DFT results

[hybrid DFT (HSE06)] Cs2Cu2GeSe4 in Ibam, #72: volume = 28.1 Å³/atom
[DFT (r2SCAN)] K2LiAsO4 in P21, #4: calculated band gap = 4.63 eV
[Boltzmann equation in PBEsol] NiGa12O19 in R-3, #148, temperature: 300: mean width of the phonons, as a share of their frequency, at 300 K by the Boltzmann equation in PBEsol = 1.69 %, share of the lattice thermal conductivity that is tunnelling between modes at 300 K by the Boltzmann equation in PBEsol = 9.35 %
[DFT (r2SCAN)] FeCo3Be4 in Im-3m, #229, (100)-oriented surface: surface energy = 2.24 J/m2
[hybrid DFT (HSE06)] Ca3Zr2Ta2O12 in P-1: calculated least direct gap = 4.79 eV, calculated band gap with spin-orbit coupling = 4.74 eV
[phonons alone in PBEsol, at 300 K] LuHf3Be4Ge3Si in P-6m2, #187: mean free path of electrons at 300 K = 13.7 nm
[DFT (r2SCAN)] K3ReN3 in P63/m, #176: formation energy = -0.20 eV/atom
[r2SCAN+rVV10] CuAlTe2 in I-42d, #122: volume = 27.0 Å³/atom
[DFT (r2SCAN)] MnRuAl3 in P3m1: shear modulus = 71 GPa, Young's modulus = 177 GPa
[r2SCAN+rVV10] CuBe2BS4 in Pmn21, #31, (110)-oriented surface: surface energy = 0.73 J/m2
[DFT (r2SCAN)] CaY3O2N2 in C2/m: least plasma energy over polarisations = 4.03 eV, ratio of the second-greatest to the greatest of the three principal plasma energies = 0.93, share of sunlight that a flat surface absorbs = 47 %, transmittance of daylight through a film 10 nm thick = 96 %, plasmonic quality −ε1/ε2 at 633 nm = 0.65, reflectance at 633 nm = 36 %
[DFT (r2SCAN)] HfNb4Cu2 in I4mm: density = 9.55 g/cm³, energy above competing phases = 67 meV/atom, cohesive energy = 5.71 eV/atom, states at Fermi level = 0.92 per eV per atom
[DFT (r2SCAN)] ZrSn2O6 in P42/mnm, #136, temperature: 300: lattice thermal conductivity along c at 300 K by the Boltzmann equation in r2SCAN = 29.67 W/(m K)
[r2SCAN+rVV10] PdSeS in P212121, #19: density = 5.86 g/cm³, energy above competing phases = 14 meV/atom, cohesive energy = 3.73 eV/atom
[DFT (r2SCAN)] AlSbO4 in P2/c: net magnetic moment = 0.00 μB/atom
[DFT (r2SCAN)] NaPt2Si2 in I4/mmm, #139: volume = 16.8 Å³/atom